- zirconium tin hydride Zr3SnH [Pm-3m]: GGA-PBE formation energy from the elements -0.45 eV atom⁻¹
- niobium oxytrifluoride [Fmmm]: the Bethe-Salpeter equation (on r²SCAN's bands) BSE binding energy of the lowest singlet exciton 1.402 eV, splitting between the lowest singlet and the lowest bright exciton 0.000 meV, total oscillator strength of the lowest bright exciton 3.22 per nm³, oscillator strength f of the lowest-energy bright exciton, maximized over light polarization 9.6 per nm³, singlet–triplet energy gap ΔE_ST 139.7 meV
- high-temperature cubic potassium chlorate(VII): r²SCAN+rVV10 formation energy from the elements -0.73 eV atom⁻¹; vs experimental value: KClO4 (orthorhombic, Pnma): formation enthalpy = -433.5 kJ/mol (298 K)
- La6CdIn intermetallic [Fm-3m]: r²SCAN volume 32.6 A^3/atom
- Lu2RbO2F3 [Cmmm]: r²SCAN density 6.75 g/cc, E_hull (compound itself excluded from the hull) 75 meV/atom, atomisation energy per atom 5.98 eV atom⁻¹
- Th2COCl2 [P-4m2], temperature: 300: Boltzmann equation in PET-MAD, on a structure that the potential relaxed and DFT didn't κ_C/(κ_P + κ_C) at 300 K (phonon BTE, ML potential) 4 %, relative contribution of four-phonon processes to the scattering of heat-carrying modes at 300 K, from the Boltzmann transport equation with a machine-learned potential 13 %, thermal-conductivity-weighted median phonon mean free path at 300 K from the BTE with a machine-learning interatomic potential 17.1 nm
- 2H-lead diiodide [P-3m1]: r²SCAN+rVV10 average electron effective mass 0.37 m0
- lanthanum beryllium silicide LaBeSi [P-6m2]: anisotropic Eliashberg theory in PBEsol anisotropic Eliashberg T_c 6.9 K
- Li3SeCl [R3m]: HSE calculated bandgap 4.30 eV
- lanthanum ruthenium silicide LaRuSi2 [P21/m]: GGA-PBEsol mean linear thermal expansion coefficient at 300 K (full QHA, PBEsol) 7.8 ×10⁻⁶ K⁻¹, degree of compensation of positive thermal expansion by NTE modes at T = 300 K, calculated with PBEsol 0.0 %
- lithium zirconium sulfide Li2Zr5S8 [C2/m]: r²SCAN volume 18.5 A^3/atom
- CdSrAsH [P3m1]: HSE volume 21.6 A^3/atom
- NaMn2As2 [I4/mmm]: r²SCAN largest site-resolved magnetic moment 3.73 μ_B, saturation magnetization 0.00 T, abs(P(E_F)) 0.0 %, energy gain of the FM state over the most stable alternative spin configuration -309 meV per magnetic atom
- Hg4BrF [I4mm]: r²SCAN+rVV10 calculated Kane energy E_P of the lowest direct interband transition 0.38 eV
- bismuth oxyselenide [I4/mmm]: r²SCAN+rVV10 density 9.58 g/cc, E_hull (compound itself excluded from the hull) -70 meV/atom, atomisation energy per atom 3.81 eV atom⁻¹
- GaTh2N2 [P4/nmm]: r²SCAN+rVV10 density 10.38 g/cc, E_hull (compound itself excluded from the hull) 179 meV/atom, atomisation energy per atom 6.44 eV atom⁻¹, density of states at the Fermi level 0.47 per eV per atom
- bismuth tetroxide [C2/c]: HSE calculated direct band gap 2.42 eV; vs experimental value: optical gap = 2.0 eV (monoclinic, powder, UV-Vis diffuse reflectance)
- TlPbBr2Cl [Cmcm]: r²SCAN+rVV10 (remark: without LO-TO splitting) top zone-centre optical mode 221 1/cm
- RbAg2TaSe4 [Ama2], element: Rb: r²SCAN+rVV10 frequency of the softest of the zone-centre optic and cell-doubling modes from r2SCAN with van der Waals interactions -18 1/cm
- scandium indium nitride Sc2InN [P63/mmc]: r²SCAN+rVV10 planar-surface α_s 48 %, plasmonic figure of merit −ε′/ε″ at 633 nm 0.00, reflectance at 633 nm 51 %
- IBrCl [P21/c]: rev-vdW-DF2 volume 32.3 A^3/atom
- potassium barium indium bromide KBa2In3Br8 [P1]: r²SCAN+rVV10 pressure derivative of the average refractive index (dn/dP) 53.20 10⁻³ per GPa, maximum M_2 (longitudinal acoustic mode) 128.51 10⁻¹⁵ s³/kg, highest value of the Brillouin figure n⁷p²/(ρv) 1167.2 10⁻⁹ m² s/kg
- Ni4Ba3P4H2 [P4/mmm]: r²SCAN volume 18.5 A^3/atom
- MgRh2Si2 [I4/mmm]: r²SCAN density 6.12 g/cc, E_hull (compound itself excluded from the hull) 33 meV/atom, atomisation energy per atom 5.14 eV atom⁻¹, density of states at the Fermi level 0.35 per eV per atom
- V2LuK2RbO8 [P-3m1]: r²SCAN m_h* along the heaviest direction 6.28 m0, vertical energy spacing from the valence band edge to the next band below 0.15 eV, minimum CB to CB+1 separation ΔE_min around the CBM 0.00 eV, minimum splitting between the top two valence bands near the VBM 0.00 eV
- tetradymite-type Hf2PTe2 [R-3m]: r²SCAN+rVV10 formation energy from the elements -1.18 eV atom⁻¹
- magnesium hafnium nitride MgHfN2 [R-3m]: HSE formation energy from the elements -1.52 eV atom⁻¹
- Na2NiRuAs2 [P4/nmm]: r²SCAN √⟨v_F²⟩ 3.97 10⁵ m/s, ω_p,mid/ω_p,min 12.4
- PbGaI5 [I-4]: HSE calculated bandgap 2.43 eV
- SrCuBi intermetallic [P63/mmc]: HSE calculated bandgap 0.14 eV
- thorium cobalt boride ThCo2B2 [I4/mmm]: GGA-PBEsol formation energy from the elements -0.59 eV atom⁻¹
- cubic perovskite CsCaBr3 [Pm-3m]: r²SCAN electronic part of the relative permittivity (ε_el) 2.87, frequency of the lowest-lying optical mode 35 1/cm, maximum phonon frequency ω_max 245 1/cm